First-principles data

Q: What does r²SCAN+U give for MnCeRb2O4 (P2/m)?
A: The highest spin moment in any atom-centred sphere is 4.31 Bohr magnetons.